CuGaTe2 (space group R3m), substitutional phosphorus impurity at the tellurium site (next to 1 Cu and 3 Ga), x_P = 7.14% by vdW-DF-cx → density of electronic states g(E) within roughly 0.4 eV on either side of the Fermi level 0.180 states/eV per atom
Mg6CdFeO8 (space group P4/mmm), neutral iron-on-magnesium antisite defect (site 3 of 3), 32 atoms/cell by PBEsol → density of electronic states g(E) within roughly 0.4 eV on either side of the Fermi level 0.193 states/eV per atom, spin polarization near E_F -95.37 %, total spin moment per cell 12.02 μB, maximum site-projected spin moment 3.635 μB
delta-WN (space group P-6m2), substitutional carbon impurity at the nitrogen site, site fraction 1/18 by r2SCAN → density of electronic states g(E) within roughly 0.4 eV on either side of the Fermi level 0.480 states/eV per atom
PbSrNb2O6 (space group Cmmm), substitutional phosphorus impurity at the oxygen site (2-fold site), site fraction 1/18 by r2SCAN+rVV10 → density of electronic states g(E) within roughly 0.4 eV on either side of the Fermi level 0.284 states/eV per atom
Sn2Si4C3Ge3 (space group Pmm2), Ga substituting for Si (next to 4 Ge), 1 in 8 by PBEsol → density of electronic states g(E) within roughly 0.4 eV on either side of the Fermi level 0.110 states/eV per atom
anti-CdI2-type Ag2O, neutral oxygen vacancy, 27 atoms/cell by PBE → density of electronic states g(E) within roughly 0.4 eV on either side of the Fermi level 0.435 states/eV per atom
CrTaC2 (space group P-6) by LDA (VWN) → density of electronic states g(E) within roughly 0.4 eV on either side of the Fermi level 0.467 states/eV per atom
ordered Sn0.125Si0.375Ge0.5 (space group P3m1), substitutional bismuth impurity at the germanium site (site 3 of 4), site fraction 1/16 by PBEsol → density of electronic states g(E) within roughly 0.4 eV on either side of the Fermi level 0.132 states/eV per atom
HfTi2NbN4 (space group P-1), neutral nitrogen vacancy (next to 2 Hf, 1 Nb and 3 Ti), 32 atoms/cell by PBEsol (remark: doubtful: the cells may differ in a second way, such as a distortion that only some of them made, so their differences needn't come from the stated change) → density of electronic states g(E) within roughly 0.4 eV on either side of the Fermi level 0.401 states/eV per atom
MoVS4 (space group Pmmn) by LDA (remark: doubtful) → density of electronic states g(E) within roughly 0.4 eV on either side of the Fermi level 0.461 states/eV per atom
Hf6NiSb2 (space group P-62m) by r2SCAN → density of electronic states g(E) within roughly 0.4 eV on either side of the Fermi level 0.557 states/eV per atom
KCu4S3 (space group P4/mmm), substitutional carbon impurity at the sulfur site (4-fold site), site fraction 1/12 by r2SCAN → density of electronic states g(E) within roughly 0.4 eV on either side of the Fermi level 0.449 states/eV per atom
CoWMo2Si8 (space group Immm) by LDA → density of electronic states g(E) within roughly 0.4 eV on either side of the Fermi level 0.313 states/eV per atom
L12 Mg3Sn by LAK (remark: doubtful) → density of electronic states g(E) within roughly 0.4 eV on either side of the Fermi level 0.408 states/eV per atom
AlBSb2 (space group R3m), substitutional silicon impurity at the boron site, site fraction 1/7 by r2SCAN → density of electronic states g(E) within roughly 0.4 eV on either side of the Fermi level 0.159 states/eV per atom
Ti3PdSi4 (space group Pm), substitutional bismuth impurity at the silicon site (site 4 of 4), x_Bi = 12.5% by PBEsol → density of electronic states g(E) within roughly 0.4 eV on either side of the Fermi level 0.524 states/eV per atom